DFT results

Compound	Functional	Remark	Result
pseudomorphic Rh overlayer on Cu(100)	RPBE	the same calculation in r2SCAN+rVV10 missed its lab check on wetting	layer 3 addition energy per atom, relative to the equilibrium bulk metal 0.04 eV
pseudomorphic Ir overlayer on Ag(110)	PBEsol	the same calculation in r2SCAN+rVV10 missed its lab check on wetting; two layers have merged into one denser, buckled layer	layer 3 addition energy per atom, relative to the equilibrium bulk metal 0.75 eV
pseudomorphic Fe overlayer on fcc Co(111)	PBEsol	the same calculation in r2SCAN+rVV10 missed its lab check on wetting	layer 3 addition energy per atom, relative to the equilibrium bulk metal 0.16 eV
pseudomorphic Ru overlayer on Ti(0001)	r2SCAN+rVV10	this method missed its lab check on wetting; the slab's magnetism may be an artefact	layer 3 addition energy per atom, relative to the equilibrium bulk metal 0.22 eV
pseudomorphic Os overlayer on Ni(111)	PBEsol	the same calculation in r2SCAN+rVV10 missed its lab check on wetting; the program warned about an electronic state	layer 3 addition energy per atom, relative to the equilibrium bulk metal 1.27 eV; first-monolayer subsurface energy relative to the surface overlayer, per atom (negative if burial is favoured) 0.04 eV
pseudomorphic V on bare cubic TaN(100)	rev-vdW-DF2	the same calculation in r2SCAN+rVV10 missed its lab check on wetting; a layer relaxed to another structure in this method; a soft, vacancy-free slab, unlike the real crystal; the slab's layers can slide, which moves energies by 0.2 eV	layer 3 addition energy per atom, relative to the equilibrium bulk metal -0.11 eV
pseudomorphic Cu overlayer on Pt(110)	r2SCAN+rVV10	this method missed its lab check on wetting; the program warned about an electronic state; the slab's magnetism may be an artefact; two layers have merged into one denser, buckled layer	layer 3 addition energy per atom, relative to the equilibrium bulk metal -0.11 eV
pseudomorphic Pb on Nb(100)	rev-vdW-DF2	the same calculation in r2SCAN+rVV10 missed its lab check on wetting; a layer relaxed to another structure in this method	layer 3 addition energy per atom, relative to the equilibrium bulk metal 0.07 eV
pseudomorphic Ni overlayer on Pd(111)	r2SCAN+rVV10	this method missed its lab check on wetting; the program warned about an electronic state; the slab's magnetism may be an artefact	layer 3 addition energy per atom, relative to the equilibrium bulk metal 0.36 eV
pseudomorphic Mo overlayer on Rh(100)	RPBE	the same calculation in r2SCAN+rVV10 missed its lab check on wetting; a layer relaxed to another structure in this method	layer 3 addition energy per atom, relative to the equilibrium bulk metal 0.41 eV
rhenium film strained to the in-plane lattice constant of monolayer WSe₂	r2SCAN+rVV10	this method missed its lab check on wetting	layer 3 addition energy per atom, relative to the equilibrium bulk metal 1.69 eV
pseudomorphic Fe overlayer on Au(110)	PBEsol	the same calculation in r2SCAN+rVV10 missed its lab check on wetting; two layers have merged into one denser, buckled layer	layer 3 addition energy per atom, relative to the equilibrium bulk metal -0.20 eV
pseudomorphic Zn overlayer on Pd(100)	r2SCAN+rVV10	this method missed its lab check on wetting; the program warned about an electronic state; the slab's magnetism may be an artefact	layer 3 addition energy per atom, relative to the equilibrium bulk metal 0.07 eV